Computed values

ordered Mg0.5Zn0.5Se (P63mc, no. 186), +1.2% biaxial strain in the (0001) plane
functional: GLLB-SC
calculated energy gap: 2.94 eV

C3 Si2 Ti1 (P3m1, no. 156), -1.5% biaxial strain in the (0001) plane
functional: PET-OMat-S (machine-learned potential)
average volume per atom: 11.2 Å³/atom

In3 Sb1 Se1 Te5 (Cm, no. 8)
functional: DFT-LDA
remark: doubtful: it includes the strain energy of another functional's geometry
E_form: -0.19 eV atom⁻¹

ordered Si0.5Ge0.25Sn0.25 (R3m, no. 160)
functional: DFT (PBE)
a-axis lattice constant: 4.110 Å
lattice parameter c: 20.33 Å
D_calc: 4.145 g/cm3
mean nearest-neighbour distance: 2.473 Å

Al1 N3 Sc1 Y1 (P3m1, no. 156)
functional: DFT (PBEsol)
remark: doubtful: the gap is so narrow that the bands may be inverted
direction-averaged hole mass m_h (harmonic mean): 0.417 m_0

alpha-NaS, +3% uniaxial strain along [11-20]
functional: DFT (PBEsol)
calculated energy gap: 0.75 eV

cubic CaZrO3 (Pm-3m, no. 221), at 4.5 GPa
functional: r2SCAN meta-GGA
remark: without LO-TO splitting
highest optical phonon frequency at Γ: 648 cm-1

Ga1 In2 O6 Sc1 (P-6m2, no. 187)
functional: MACE-MPA-0 (machine-learned potential)
G_Hill: 63.38 GPa
Hill-averaged Young's modulus: 166.9 GPa
C11: 240.2 GPa
C12: 140.6 GPa
C13: 95.58 GPa
C33: 228.6 GPa

Hf3 Te4 (R-3m, no. 166), -0.75% biaxial strain in the (0001) plane
functional: PBE+D3(BJ)
remark: doubtful
strain energy: 0.947 meV/atom

thortveitite (Sc2Si2O7) (C2/m), +3% biaxial strain in the (001) plane
functional: DFT (PBE)
direction-averaged hole mass m_h (harmonic mean): 2.050 m_0
strain energy: 14.29 meV/atom
average in-plane stress (σ_xx + σ_yy)/2 (tensile > 0): 6.446 GPa

O4 Se1 Sr1 (F-43m, no. 216)
functional: SevenNet-0 (machine-learned potential)
E_form: -1.37 eV atom⁻¹
expt.: O4 Se1 Sr1 (P21/c): formation enthalpy -1143 kJ/mol (298 K)

La2TlAlO6 (P4/mmm)
functional: DFT (PBE)
average volume per atom: 13.6 Å³/atom